DFT results

When the (211) surface plane of ullmannite-type IrSbS is calculated with r²SCAN+rVV10 (remark: may be polar), the surface energy per unit area is 1.8 J/m².
When Na$_{2}$MgZr(PO$_{4}$)$_{2}$(SO$_{4}$) in Cc is calculated with r²SCAN+rVV10, the K$_{0}$ is 79 GPa.
We ran r²SCAN+rVV10 on ordered Hf$_{0.2}$Ti$_{0.8}$Te$_{2}$ in P$\bar{3}$m1 and found that its ratio of the second-largest to the largest principal plasma energy is 1, its planar-surface α$_{s}$ is 56 %, its daylight transmittance at a film thickness of 10 nm is 46 %, its plasmonic quality factor −ε$_{1}$/ε$_{2}$ at 633 nm is 0.00, its reflectance at 633 nm is 37 % and its variation of reflectance R with polarisation at 633 nm is 7 points.
When Ba$_{2}$La$_{3}$Ti$_{3}$NbO$_{15}$ in P3c1 is calculated with DFT (r2SCAN), the net spin moment is 0.0 μ_B/atom.